[B3LYP-D4/C-PCM] first transition state in the aqueous cleavage of the Si-H bond of Si(SiH3)F2-H (a cluster model of silicon) by NH2O⁻, 3 further explicit waters, etchant at 1 mol/L, associative path; at this point: Si-O forms and H transfer: Si-H distance (bond to the leaving group) = 1.487 Å, magnitude of the imaginary frequency = 656 cm-1, Si-O distance (forming bond) = 2.596 Å, angle between the forming bond and the bond to the leaving group = 179 degrees
[ωB97X-D3(BJ)] exchange reaction SiCl(CH3)3(g) + GeH4(g) → SiHCl(CH3)2(g) + GeH3CH3(g): Si-H distance (new bond in the first product) = 1.48 Å, Si-H Mayer bond order (new bond in the first product) = 0.95, Hirshfeld charge on the Si in the first product = 0.37 e, Ge-C distance (new bond in the second product) = 1.95 Å, Ge-C Mayer bond order (new bond in the second product) = 1.06, Hirshfeld charge on the Ge in the second product = 0.28 e
[B3LYP-D4/C-PCM] first transition state in the aqueous cleavage of the Si-H bond of SiH(NH2)2-H (a cluster model of hydrogen-rich nitride or polysilazane) by OH⁻, 3 further explicit waters, etchant at 1 mol/L, associative path; at this point: Si-O forms and H transfer: Si-H distance (bond to the leaving group) = 1.488 Å, magnitude of the imaginary frequency = 176 cm-1, Si-O distance (forming bond) = 2.255 Å, angle between the forming bond and the bond to the leaving group = 80 degrees
[B3LYP-D4/C-PCM] second transition state in the aqueous cleavage of the Si-H bond of Si(SiH3)F2-H (a cluster model of silicon) by HF with H3O⁺, 3 further explicit waters, etchant at 1 mol/L, its parts already together, associative path; at this point: Si-H breaks and H transfer: Si-H distance (bond to the leaving group) = 1.701 Å, magnitude of the imaginary frequency = 848 cm-1
[ωB97X-D3(BJ)] transition state of the gas-phase ligand exchange MoH2(EtCp)2 + SiH3N(CH3)2 → MoH(N(CH3)2)(EtCp)2 + SiH4, via the spin-singlet route: Si-H distance (forming bond) = 1.61 Å, Si-H Mayer bond order (forming bond) = 0.63
[ωB97X-D3(BJ)] first-order saddle point on the gas-phase protolysis pathway from SiHI2OH + H2O to SiI2(OH)2 + H2, via the spin-singlet route: Si-H distance (breaking bond) = 1.67 Å, Si-H Mayer bond order (breaking bond) = 0.57, H-O distance (breaking bond) = 1.15 Å, H-O Mayer bond order (breaking bond) = 0.48, Si-O distance (forming bond) = 1.80 Å, Si-O Mayer bond order (forming bond) = 0.81
[B3LYP-D4/C-PCM] the second transition state in the aqueous cleavage of the Si-H bond of Si(OH)3-H by HF with H3O⁺, 3 further explicit waters, etchant at 1 mol/L, its parts already together, associative path; at this point: Si-H breaks and H transfer: Si-H distance (bond to the leaving group) = 1.668 Å, magnitude of the imaginary frequency = 622 cm-1
[B3LYP-D4/C-PCM] first intermediate in the aqueous oxidation of the Si-H bond of SiH(NH2)2-H (a cluster model of hydrogen-rich nitride or polysilazane) by H2O2, 3 further explicit waters, etchant at 1 mol/L, multistep oxidation; at this point: adduct: Si-H distance (bond to the leaving group) = 1.475 Å, Si-O distance (new bond) = 1.978 Å, angle between the new bond and the bond to the leaving group = 88 degrees
[B3LYP-D4/C-PCM] second transition state in the aqueous oxidation of the Si-H bond of SiH(GeH3)(OH)-H (a cluster model of SiGe) by HO2⁻, 3 further explicit waters, etchant at 1 mol/L, multistep oxidation; at this point: H-O forms, Si-H breaks, O-O breaks and H transfer: Si-H distance (bond to the leaving group) = 1.622 Å, magnitude of the imaginary frequency = 646 cm-1
[B3LYP-D4/C-PCM] second intermediate in the aqueous cleavage of the Si-H bond of SiH-H on an edge of a ten-atom cage cut from silicon and capped with H, as on a (100) face (a cluster model of silicon) by OH⁻ with N(CH3)4⁺, 3 further explicit waters, etchant at 1 mol/L, its parts already together, associative path; at this point: with the bond broken and a new group on the center: Si-H distance (bond to the leaving group) = 3.471 Å, Si-O distance (new bond) = 1.652 Å, angle between the new bond and the bond to the leaving group = 35 degrees
[B3LYP-D4/C-PCM] transition state in the aqueous cleavage of the Si-H bond of SiH3-H by water (helped by H3PO4), 3 further explicit waters, etchant at 1 mol/L, direct path with no adduct; at this point: Si-O forms, Si-H breaks and 4 H transfers: Si-H distance (bond to the leaving group) = 1.704 Å, magnitude of the imaginary frequency = 872 cm-1, Si-O distance (forming bond) = 1.922 Å, angle between the forming bond and the bond to the leaving group = 176 degrees
[ωB97X-D3(BJ)] gas-phase ligand scrambling SiH2(OCH3)2 + SiH4 → 2 SiH3OCH3: Si-H distance (new bond in the product) = 1.48 Å, Si-H Mayer bond order (new bond in the product) = 0.96, Si-O distance (new bond in the product) = 1.65 Å, Si-O Mayer bond order (new bond in the product) = 1.13, Hirshfeld charge on the Si in the product = 0.38 e
[ωB97X-D3(BJ)] the reactant complex of the gas-phase protolysis SiH2I2 + (CH3)2NNH2 → SiHI2NHN(CH3)2 + H2, singlet: Si-H distance (bond that the reaction breaks) = 1.48 Å, Si-H Mayer bond order (bond that the reaction breaks) = 0.90, H-N distance (bond that the reaction breaks) = 1.02 Å, H-N Mayer bond order (bond that the reaction breaks) = 0.98, Si-N distance (bond that the reaction forms) = 2.32 Å, Si-N Mayer bond order (bond that the reaction forms) = 0.36
[ωB97X-D3(BJ)] protonolysis reaction SiH(CH3)3(g) + PH3(g) → CH3Si(CH3)2PH2(g) + H2(g): Si-H distance (reacting bond in the first reactant) = 1.49 Å, Si-H Mayer bond order (reacting bond in the first reactant) = 0.94, Hirshfeld charge on the Si in the first reactant = 0.36 e, H-P distance (reacting bond in the second reactant) = 1.42 Å, H-P Mayer bond order (reacting bond in the second reactant) = 0.98
[ωB97X-D3(BJ)] transition state of the gas-phase protolysis SiH(CH3)3 + CH3C(O)OH → Si(CH3)3(OC(CH3)(O)) + H2, via the spin-singlet route: Si-H distance (breaking bond) = 1.74 Å, Si-H Mayer bond order (breaking bond) = 0.44, H-O distance (breaking bond) = 1.31 Å, H-O Mayer bond order (breaking bond) = 0.34, Si-O distance (forming bond) = 1.95 Å, Si-O Mayer bond order (forming bond) = 0.65